compound; space group; case; functional; remark; defect formation enthalpy ΔHf [eV]
LiZr3; I4/mmm; neutral Li-on-Zr antisite (site 2 of 2), 32-atom cell, Zr-rich; r²SCAN; -; -0.1
Ta4Co7Ag; R-3m; neutral Ta vacancy (next to 3 Ag, 9 Co and 4 Ta), 36-atom cell, from the pure elements; r²SCAN; -; 2.0
Ga3Al3P4Sb2; Cm, no. 8; Sb(P)[0] center (site 3 of 4), 36-atom cell, from the pure elements; r²SCAN; -; 0.9
Y2ScNiCu2Al3; Amm2, no. 38; Va(Cu)[0] center, 36-atom cell, from the pure elements; r²SCAN+rVV10+SOC; doubtful: it includes the strain energy of another functional's geometry; 1.0